Calculations on CaLaFeH5 (space group Imm2) with DFT-r2SCAN yield a calculated density of 4.34 g cm⁻³, an energy relative to the most stable decomposition products of 105 meV/atom and a cohesive energy of 3.31 eV atom⁻¹. Calculations on Ba4 Fe3 O12 Zr1 (space group Im$\bar{3}$) with r²SCAN+U yield a formation energy per atom of -2.5 eV atom⁻¹. Calculations on Au2 Pd1 Pt1 (space group R$\bar{3}$m) with DFT-r2SCAN yield a formation energy per atom of 0.0 eV atom⁻¹. Calculations on Cr3SBr7 (space group P3m1) with r²SCAN+rVV10 yield a calculated density of 4.57 g cm⁻³, an energy relative to the most stable decomposition products of 25 meV/atom and a cohesive energy of 3.29 eV atom⁻¹. With r²SCAN+rVV10, we obtain for rock-salt MnTe (space group Fm-3m) a calculated bandgap of 0.6 eV. In the lab, MnTe (hexagonal, P63/mmc) shows an optical gap of 1.35 eV (80 K, optical absorption). With DFT-PBE, we obtain for BaNiF4 (space group Cmc21) a formation energy per atom of -2.8 eV atom⁻¹. Calculations on As1 Br1 Cl6 (space group P$\bar{4}$2$_1$m) with r²SCAN+D4 yield a calculated bandgap of 1.5 eV. Calculations on Ga4 Sr3 Zn2 (space group P$\bar{6}$2m) with DFT-r2SCAN yield a formation energy per atom of -0.5 eV atom⁻¹. Calculations on NaCl-type lanthanum monoxide with DFT-r2SCAN yield a formation energy per atom of -3.1 eV atom⁻¹. With DFT-r2SCAN, we obtain for Cl2 Hg7 O6 (space group P$\bar{1}$) a net magnetization of 0.0 Bohr magnetons per atom. With G0W0@r²SCAN, before the exciton, we obtain for TlLaSe2 (space group R-3m) a calculated fundamental gap from G0W0 without electron–hole interaction of 2.41 eV. With r²SCAN+rVV10, we obtain for C4 Cd3 N8 Tl2 (space group P$\bar{3}$m1) a formation energy per atom of 0.0 eV atom⁻¹. With DFT-HSE06, we obtain for Au1 I4 Tl5 (space group P4/m) a calculated minimum direct band gap of 1.59 eV. With DFT-PBEsol, we obtain for NaY2CuGe2 (space group Pmc21) a net magnetization of 0.0 Bohr magnetons per atom. Calculations on Li6 Mn5 O8 (space group C2) with DFT-r2SCAN yield a net magnetization of 0.0 Bohr magnetons per atom. Calculations on Ca1 Mg2 O6 Te1 (space group R3) with DFT-HSE06 yield a calculated minimum direct band gap of 5.23 eV. With r²SCAN+rVV10, we obtain for Ga3 Sb1 Te3 (space group Cm) a calculated density of 5.61 g cm⁻³, an energy relative to the most stable decomposition products of 40 meV/atom and a cohesive energy of 3.09 eV atom⁻¹. With vdW-DF-cx, we obtain for titanium monochloride (space group P$\bar{3}$m1) a calculated density of 3.76 g cm⁻³ and a density of states at the Fermi energy of 0.85 per eV per atom. Calculations on NpPd2Sb2 (space group I4/mmm) with DFT-PBE yield a formation energy per atom of -0.4 eV atom⁻¹. Calculations on As3 K1 Mn2 Zn2 (space group Pmma) with DFT-r2SCAN yield a mean atomic volume of 22 Å³/atom. With DFT-r2SCAN, we obtain for Ag1 Gd1 Mg2 (space group Fm$\bar{3}$m) a net magnetization of 0.0 Bohr magnetons per atom. With G0W0 with the Bethe-Salpeter equation (from r²SCAN), we obtain for lithium orthoniobate (space group Pmn2$_1$) a lowest direct exciton energy (G0W0+BSE) of 5.95 eV and a calculated binding energy of the exciton associated with the optical gap of 2.42 eV. Calculations on Cl6 Cr1 Na1 Tl2 (space group P$\bar{3}$m1) with r²SCAN+rVV10 yield a calculated density of 4.35 g cm⁻³, an energy relative to the most stable decomposition products of 20 meV/atom and a cohesive energy of 3.31 eV atom⁻¹. Calculations on Au2HfAl (space group Fm-3m) with DFT-r2SCAN yield a shear modulus of 23 GPa and a modulus of elasticity in tension of 66 GPa. Calculations on As2 Ba1 Cd2 (space group I4/mmm) (spin polarization neglected) with r²SCAN+rVV10 yield a calculated density of 6.52 g cm⁻³ and a cohesive energy of 2.95 eV atom⁻¹. With DFT-HSE06, we obtain for Ge1 Ni1 S1 (space group Pca2$_1$) a calculated bandgap of 0.4 eV. With r²SCAN+U, we obtain for Cr1 Mn3 O8 (space group P1) a formation energy per atom of -1.9 eV atom⁻¹. Calculations on cobalt trifluoride (space group C2/c) with r²SCAN+U yield a largest altermagnetic band splitting of 0.26 eV, an average altermagnetic spin splitting of 0.056 eV and an energy by which the lowest altermagnetic ordering is favored over its best non-AM competitor of 29.3 meV per magnetic atom. With r²SCAN+rVV10, we obtain for Ca1 Cl4 N2 Ti2 (space group C2/m) a mean atomic volume of 21 Å³/atom. Calculations on B1 Lu3 O6 (space group Pnma) with DFT-r2SCAN yield a mean atomic volume of 12 Å³/atom. With DFT-PBE, we obtain for Mg1 Pd1 Tb1 (space group P$\bar{6}$2m) (remark: 4f levels left out) a calculated bandgap of 0.0 eV. Calculations on Li2 N2 Sn1 (space group P$\bar{3}$m1) with DFT-r2SCAN yield a formation energy per atom of -0.4 eV atom⁻¹.